Calculated properties

| Compound | System | Theory | Remark | 2D stress along the metal-oxygen chain axis (positive if tensile) [N/m] | 2D stress along the halogen-bridged axis (positive if tensile) [N/m] |
|---|---|---|---|---|---|
| single-layer NbOBr₂ with the NbOI₂-type structure | biaxial strain: +4%, starting geometry for relaxation: polar | LDA | not checked against measurements | 3.85 | 2.72 |